Al$_{5}$PSb$_{4}$ (space group Imm2), neutral Al vacancy defect (next to 2 P and 2 Sb), relative to the pure elements, supercell of 70 atoms
functional: PET-MAD-S 1.6 (machine-learned potential)
defect formation energy: 2.7 eV

RbH$_{4}$VO$_{2}$F$_{4}$ (space group C2/c), neutral F vacancy defect (site 2 of 2), relative to the pure elements, supercell of 24 atoms
functional: r²SCAN+D3(BJ)
defect formation energy: 5.4 eV

Ca$_{4}$PdPt$_{3}$In$_{2}$ (space group P1)
functional: DFT-HSE06
calculated VBM–CBM gap: 0.0 eV

LaSnSe (space group P4/nmm)
functional: mBEEF
D(E) averaged from about 0.4 eV below to about 0.4 eV above E$_{F}$: 0.429 states/eV per atom

IrCo$_{4}$(001) slab (space group I4/mmm), slab thickness = 8.5 Å
functional: DFT-HSE06
net magnetization: 1.7 Bohr magnetons per atom

InAlGa₂P₃Sb (space group Pm)
functional: GAM
electron band mass: 0.12 m0

CsAlTe$_{2}$ (space group C2/c)
functional: DFT-r2SCAN
hole conductivity effective mass (directional harmonic mean): 0.977 m0
G$_{H}$: 5.79 GPa
Hill Young's modulus E$_{H}$: 14.86 GPa
ν (Hill average): 0.284
speed of sound (longitudinal, polycrystalline): 2.167 km/s
polycrystalline shear wave velocity: 1.190 km/s

FeNi$_{4}$Al$_{3}$ (space group Cmmm)
functional: DFT-PBEsol
remark: not the ground state
volumetric mass density: 6.691 g/cm^3
average nearest-neighbor distance ⟨d$_{NN}$⟩: 2.449 Å
unit-cell parameter a: 5.757 Å
unit-cell parameter b: 8.007 Å
c lattice constant: 4.001 Å
Fe–neighbour distance averaged over the 8 closest atoms: 2.468 Å

Ti$_{5}$InBi$_{2}$(100) slab (space group I4/mcm), slab thickness = 10.6 Å
functional: r²SCAN+SOC
E$_{vac}$ − E$_{F}$: 4.1 eV

HfV2P (space group Cmcm)
functional: HISS
calculated VBM–CBM gap: 0.0 eV

Hf$_{3}$ZrTi$_{2}$N$_{4}$ (space group Cm)
functional: r²SCAN+rVV10
remark: doubtful: it includes the strain energy of another functional's geometry
mixing enthalpy with respect to C2/m Zr$_{2}$TiN$_{2}$ and C2/m Hf$_{2}$TiN$_{2}$: -0.477 meV atom⁻¹

AgNi$_{5}$Te$_{8}$ (space group I-4m2), neutral Ni vacancy defect (6-fold site), periodic cell with 28 atoms
functional: DFT-PBEsol
D(E) averaged from about 0.4 eV below to about 0.4 eV above E$_{F}$: 0.635 states/eV per atom

cubic tin dioxide (space group Pa-3), Mo replacing Sn, doped with 25% molybdenum
functional: DFT-r2SCAN
unit-cell parameter a: 5.084 Å
average distance from the dopant site to its 6 nearest neighbors: 2.044 Å
volume change per atom: -0.998 %

NaIn$_{2}$BiI$_{6}$ (space group R3), neutral I vacancy defect (site 1 of 2), relative to the pure elements, supercell of 30 atoms
functional: DFT-PBEsol
defect formation energy: 2.1 eV

BaAlSiF(100) slab (space group P4/nmm), slab thickness = 12.6 Å
functional: DFT-PBEsol
E$_{surf}$: 0.7 J/m²

NiNb2S6 (space group C2/m), sheet, 2 layers
functional: HISS
remark: doubtful
electron affinity: 5.9 eV

TiPd$_{7}$(100) slab (space group I4/mmm), slab thickness = 7.7 Å
functional: DFT-PBEsol
E$_{surf}$: 2.0 J/m²

Nb2Ru (space group P-3m1)
functional: DFT-HSE06
D(E) averaged from about 0.4 eV below to about 0.4 eV above E$_{F}$: 0.333 states/eV per atom

Mg2Co3CuO8 (space group R3m), Rh substituting for Co, 1 in 6
functional: DFT-PBEsol
cell spin magnetic moment: 4 μB
largest local spin magnetic moment μ$_{spin}$: 0.391 μB

KIrS$_{2}$ (space group R-3m)
functional: MACE-MPA-0 (machine-learned potential)
remark: without LO-TO splitting
highest Γ-point phonon frequency: 325 cm⁻¹

Sc$_{5}$BiSe$_{4}$(100) slab (space group Immm), slab thickness = 7.8 Å
functional: DFT-PBEsol
E$_{surf}$: 0.9 J/m²

tristrontium dibismuthide (space group R-3c)
functional: MACE-MPA-0 (machine-learned potential)
G$_{H}$: 5.51 GPa
Hill Young's modulus E$_{H}$: 15.32 GPa
elastic stiffness coefficient c$_{11}$: 36.56 GPa
elastic stiffness coefficient c$_{12}$: 23.59 GPa
elastic stiffness coefficient c$_{13}$: 19.92 GPa
elastic stiffness coefficient c$_{33}$: 21.79 GPa

In5Al3P7Sb (space group Pm), neutral Al-on-In antisite (site 2 of 5), 32-atom cell
functional: WC
calculated largest energy gap near the Fermi level: 0.732 eV
calculated electronic gap between occupied and empty levels: 0.732 eV

BeHg4S5 (space group I-4)
functional: DFT-HSE06
formation energy: -0.4 eV atom⁻¹

Mg$_{2}$Ni$_{3}$B (space group R-3m), Pt replacing Ni, sublattice concentration 1/12
functional: DFT-r2SCAN
unit-cell parameter a: 4.873 Å
c lattice constant: 10.27 Å
average distance from the dopant site to its 12 nearest neighbors: 2.580 Å
volume change per atom: 2.404 %

Y$_{2}$Lu$_{2}$As$_{2}$SbBi (space group P2/m)
functional: DFT-r2SCAN
Lu–neighbour distance averaged over the 6 closest atoms: 2.991 Å
Y–neighbour distance averaged over the 6 closest atoms: 2.991 Å

SiSSe (space group P2$_{1}$/c), two-dimensional crystal, number of layers: 3
functional: vdW-DF-cx
ionisation energy: 6.2 eV

K2Al2SeS3 (space group P1)
functional: DFT-HSE06
Se–neighbour distance averaged over the 2 closest atoms: 2.395 Å

Ca4Zn2Cd2As3P (space group Pm)
functional: DFT-HSE06
mixing enthalpy with respect to P2/m Ca$_{2}$ZnCdP$_{2}$ and P2/m Ca$_{2}$ZnCdAs$_{2}$: 3.866 meV atom⁻¹

MgY$_{2}$HfO$_{6}$ (space group R3), P replacing O (site 1 of 2), sublattice concentration 1/24
functional: rMS-RPBEl
cell spin magnetic moment: 0.999 μB
largest local spin magnetic moment μ$_{spin}$: 0.281 μB

Ca$_{3}$Mg$_{2}$Au$_{3}$ (space group P-31m), neutral Ca vacancy defect, relative to the pure elements, supercell of 48 atoms
functional: OFR2
remark: doubtful: it includes the strain energy of another functional's geometry
defect formation energy: 2.1 eV

Nb$_{4}$Pd$_{5}$ (space group I4/mmm), neutral Pd vacancy defect (next to 6 Nb and 6 Pd), supercell size: 27 atoms, chemical potential limit: Nb-rich
functional: PET-MAD-S 1.6 (machine-learned potential)
defect formation energy: 1.6 eV